First-principles data

[HSE06-D3(BJ)//r2SCAN+rVV10] Si(100)-(2×1), with one F on each dimer atom, etch step (*Ge)2SiF2 + F2(g) → (*Ge)SiF3 + *GeF (F2 breaking the Si-Ge back bond; once the site has reacted with 1 F2; Ge in place of three of the site's Si neighbours), 1.18 nm² cell (remark: not checked against measurements): reaction energy (from the separated reactants to the product, at the best site found) = -6.89 eV
[HSE06-D3(BJ)//r2SCAN+rVV10] a-Al₂O₃ (7.2 OH/nm²), reaction O-[C4H12NSi]* + MoCl5 → O-MoCl4* + [C4H12NSi]Cl at a full inhibitor layer of bis(dimethylamino)dimethylsilane (bound by SiMe2(NMe2)2 + H* → SiC4H12N* + C2H7N; 1.8 per nm²), supercell area of 1.11 nm² (remark: not checked against measurements; one patch of a glass that a learned potential made; other bonds change too; the slab has a lower form): reaction energy (from the separated reactants to the adsorbed products) = -1.52 eV, reaction energy (from the separated reactants to the separated products) = -1.03 eV
[HSE06-D3(BJ)//r2SCAN+rVV10] (0001) face of 4H-SiC with a single OH on every outermost silicon, reaction O-H* + Hf(NMe2)4 → O-Hf(NMe2)3* + HNMe2 (with further changes of bonds; Hf(NMe2)4 = tetrakis(dimethylamido)hafnium), supercell area of 0.98 nm² (remark: not checked against measurements; includes a surface proton's move; on the hexagonally stacked one of this polytype's two terraces; other bonds change too): reaction energy (from the separated reactants to the adsorbed products) = -1.29 eV, reaction energy (from the separated reactants to the separated products) = -1.21 eV, desorption energy of the gaseous product = 0.07 eV
[RPBE//r2SCAN+rVV10] otherwise H-terminated GaN(0001), reaction Ga(CH3)3(g) + NH2* → NH(Ga(CH3)2)* + CH4(g) (exchange with a surface group; the two bonds swap partners) at a surface Ga atom, three-quarters of the surface atoms H-terminated, an adjacent Ga among them, A = 1.05 nm² per cell (remark: not checked against measurements; other bonds change too; the surface rearranged as it relaxed): reaction energy (from the separated reactants to the separated products) = -0.14 eV, reaction energy (from the separated reactants to the adsorbed products, before desorption) = -0.08 eV, desorption energy of the gaseous product = -0.06 eV
[optB88-vdW//rev-vdW-DF2] CHOH* dissociation to COH* + H* over the Ru/Si-terminated CsCl-type RuSi(110) slab (remark: not checked against measurements): reaction energy (each species adsorbed separately) = 0.19 eV
[PBE0-D3(BJ) on r2SCAN+rVV10 geometries] Si₂₈B₆P₄O₇₅ glass (a borophosphosilicate with Si, B and P in the atomic proportions 14:3:2), reaction Si-O + H2O → Si-OH + H-O of one molecule with one Si-O bond, at one Si–O–P site with a 137° angle, chosen for a low-energy product, scissile bond 1.65 Å, 4 O on the attacked Si, 1 P and 1 Si on the leaving O (remark: the same calculation in r2SCAN+rVV10 missed its lab check on reaction energies; the glass is a bond-switching model): reaction energy (from the free gas and the empty glass, negative if favourable) = -0.68 eV
[ωB97M-V//r2SCAN+rVV10] amorphous SiO2 with 4.1 OH per nm², reaction O-H* + O-Ru(EtCp)* → (O)2Ru* + EtCpH (later ligand exchange; following O-H* + Ru(EtCp)(dmpd) → O-Ru(EtCp)* + Hdmpd; the grafted Ru is bonded to one O and one OH of the surface; dmpd = 2,4-dimethylpentadienyl), 1.45 nm² cell (remark: not checked against measurements; may be largely strain; one patch of a glass that a learned potential made): reaction energy (to the separated products) = 3.93 eV, reaction energy (to the adsorbed products, before desorption) = 0.96 eV, desorption energy of the gaseous product = 2.98 eV
[r2SCAN+rVV10//rev-vdW-DF2] SiH₂Cl* dissociation to SiHCl* + H* on Si-terminated RhSi(011), a MnP-type structure indexed with b < a < c (remark: not checked against measurements): reaction energy (each species adsorbed separately) = -0.10 eV
[rev-vdW-DF2] *BH₃ → *BH₂ + *H on (CH₃)₃CN*-precovered Mo(110), 2.9 (CH₃)₃CN* nm⁻², A = 1.75 nm² (remark: not checked against measurements): reaction energy (each species adsorbed separately) = -0.25 eV
[HSE06-D3(BJ)//r2SCAN+rVV10] Cu₂O(100) with bridging OH at an areal density of 5.6/nm², standing in for copper's native oxide, reaction WCl5 → WCl4* + Cl* (with one of the surface's O pulled off it and onto the W, so that the unit has no bond to the surface), supercell area of 1.43 nm² (remark: not checked against measurements; other bonds change too): reaction energy (from the separated reactants to the adsorbed products) = -2.68 eV
[RPBE//rev-vdW-DF2] the reaction CH2NH* → CHNH* + H* on Ir(111) (remark: not checked against measurements): reaction energy (each species adsorbed separately) = -0.22 eV
[r2SCAN+rVV10//rev-vdW-DF2] the reaction Ti(NH2)I* → TiI* + NH2* on N/Ti-terminated TiN(100) (remark: this method puts whole depositions too far uphill): reaction energy (each species adsorbed separately) = 1.79 eV
[rev-vdW-DF2] WO₂Br₂* dissociation to WOBr₂* + O* at the (110) surface of tungsten (remark: this method puts whole depositions too far uphill; a bond is so stretched that an adsorbate may be little more than its pieces): reaction energy (each species adsorbed separately) = -0.15 eV
[RPBE//rev-vdW-DF2] the reaction CH3C(CH2)(CH3)NH2* + O* → CH3C(CH)(CH3)NH2* + OH* on Ru(0001) (remark: not checked against measurements): reaction energy (each species adsorbed separately) = 0.43 eV
[r2SCAN+rVV10//rev-vdW-DF2] reaction HiPr-amd* → iPr-amd* + H* on Co/Si-terminated CoSi2(110), HiPr-amd: N,N'-diisopropylacetamidine, iPr-amd: N,N'-diisopropylacetamidinate (remark: not checked against measurements): reaction energy (each species adsorbed separately) = -0.20 eV
[r2SCAN+rVV10//rev-vdW-DF2] the reaction Ta(NH3)I2* → Ta(NH3)I* + I* on N-terminated ε-TaN(10-11) (remark: this method puts whole depositions too far uphill): reaction energy (each species adsorbed separately) = -0.12 eV
[optB88-vdW//r2SCAN+rVV10] amorphous WO3 with 4.1 OH per nm² (a model of tungsten's native oxide), reaction OH* + BuPO3H2 → O2P(OH)Bu* + H2O (BuPO3H2 = butylphosphonic acid), 1.46 nm² cell (remark: not checked against measurements; one patch of a glass that a learned potential made): reaction energy (from the separated reactants to the separated products) = -1.28 eV
[r2SCAN+rVV10//rev-vdW-DF2] dissociation of adsorbed H₂ into 2 H adatoms on Rh(111) with CO preadsorbed at 9.9 nm⁻², A = 1.01 nm² (remark: not checked against measurements; the slab's lower magnetic state isn't used): reaction energy (each species adsorbed separately) = -0.55 eV
[optB88-vdW//rev-vdW-DF2] fragmentation of the cyclic adsorbate CH(SiCl)CHCHCHCH into Cp and SiCl adspecies on the silicon-terminated (112) facet of tetragonal MoSi₂ (remark: not checked against measurements; the surface itself rearranges): reaction energy (each species adsorbed separately) = 0.46 eV
[r2SCAN+rVV10//rev-vdW-DF2] reaction Al(C2H5)(Cp)* → Al(Cp)* + C2H5* on Al/Sc-terminated Al3Sc(111) (remark: this method puts whole depositions too far uphill): reaction energy (each species adsorbed separately) = -0.28 eV
[r2SCAN+rVV10] GaF₃(011̄2) slab at its fivefold-coordinated site, ligand transfer F* + HCl → Cl* + HF, which hands Cl to a top Ga atom (originally bonded to 5 F), cell area 2.01 nm² (remark: not checked against measurements; the ligand ends on another atom): reaction energy (from the separated reactants to the separated products) = -0.21 eV
[r2SCAN on r2SCAN+rVV10 geometries] Si-rich a-SiN:H with 13 at.% H (Si₅₂N₅₆H₁₆ model), reaction Si-Si + HF → Si-F + H-Si of one molecule with one Si-Si bond, scission of a representative 2.33 Å Si–Si bond, attacked end attached to 3 N and 1 Si, leaving end to 2 N and 2 Si at 102°, 111° and 134° relative to the scissile bond (remark: the same calculation in r2SCAN+rVV10 missed its lab check on reaction energies; the glass is a bond-switching model): reaction energy (from the free gas and the empty glass, negative if favourable) = -1.04 eV
[RPBE//rev-vdW-DF2] reaction Al(hfac)(CH3)2* → Al(hfac)(CH3)* + CH3* on Al-terminated θ-CuAl2(001), hfac: hexafluoroacetylacetonate (remark: this method puts whole depositions too far uphill): reaction energy (each species adsorbed separately) = -0.34 eV
[r2SCAN+rVV10//rev-vdW-DF2] BI₃* dissociation to BI₂* + I* at the (111) surface of copper (remark: not checked against measurements): reaction energy (each species adsorbed separately) = -0.48 eV
[optB88-vdW//rev-vdW-DF2] surface reaction AlH(N(CH₃)₃)(ads) → AlH(ads) + N(CH₃)₃(ads) on Al₃Ta(110) with Al termination (remark: this method puts whole depositions too far uphill): reaction energy (each species adsorbed separately) = 0.09 eV
[HSE06-D3(BJ)//r2SCAN+rVV10] bare AlN(101̄0), reaction Mg (adatom) + Al (top layer) → Mg (top layer) + Al (adatom) (an adatom's exchange into the top layer), surface supercell of 1.23 nm² (remark: not checked against measurements): reaction energy = 0.18 eV
[rev-vdW-DF2//r2SCAN+rVV10] clean (100) surface of Si₀.₅Ge₀.₅ with p(2×2) ordering of buckled dimers, reaction SiH3Cl → SiH3* + Cl*, supercell area of 1.22 nm² (remark: not checked against measurements; one random arrangement of the alloy): reaction energy (from the separated reactants to the adsorbed products) = -1.40 eV
[optB88-vdW//rev-vdW-DF2] dissociation of adsorbed OSiO into adsorbed SiO and O on the Ni/Si-terminated NiSi(111) surface (remark: not checked against measurements): reaction energy (each species adsorbed separately) = -0.04 eV
[RPBE//rev-vdW-DF2] reaction W((CH3)3CN)2(N(CH3)2)* → W((CH3)3CN)(N(CH3)2)* + (CH3)3CN* on Si-terminated tetragonal WSi2(112) (remark: this method puts whole depositions too far uphill): reaction energy (each species adsorbed separately) = -0.72 eV
[r2SCAN+rVV10//rev-vdW-DF2] the reaction NiCl2* + SiCl3* → NiCl* + SiCl4* on Si-terminated NiSi2(111) (remark: this method puts whole depositions too far uphill): reaction energy (each species adsorbed separately) = 0.03 eV
[r2SCAN on r2SCAN+rVV10 geometries] porous methylated silica glass (SiCOH) containing two CH3 groups per three Si (modeled by Si₂₇C₁₈O₄₅H₅₄), reaction Si-O + NH3 → Si-NH2 + H-O of one molecule with one Si-O bond, for a single site chosen for its low-energy product, bond length 1.63 Å, the Si under attack bound to 3 O and 1 C and the departing O to 2 Si at 138° to that bond (remark: the same calculation in r2SCAN+rVV10 missed its lab check on reaction energies; the glass is a bond-switching model): reaction energy (from the free gas and the empty glass, negative if favourable) = 0.29 eV
[r2SCAN+rVV10] (0001) surface of rhenium carrying 3.8 Cl per nm² on the terrace, etch step *ReCl3 + *Cl → ReCl4(g) (the Re is an adatom, and takes Cl from the terrace), cell area 1.05 nm² (remark: not checked against measurements; the path was followed in a higher electronic state): reaction energy (to the adsorbed products, before desorption) = 0.43 eV